Formula	Method	Remark	Zr-Cl bond length in the transition state (breaking bond) [Å]	Length of the forming Cl-Al bond in the transition state [Å]	Rigid-slab imaginary frequency at the first-order saddle point, given as a positive number [cm⁻¹]	Q_ads^TS (Bader, net) [e]	ΔE_ZPE‡ for the forward reaction [eV]
ZrCl4* + AlCl2* → AlCl3* + ZrCl3* on the Al-terminated (110) surface of D0₂₃ ZrAl3	rev-vdW-DF2	close to its periodic image, so may depend on the cell's size	3.64	2.20	28	-1.70	0.00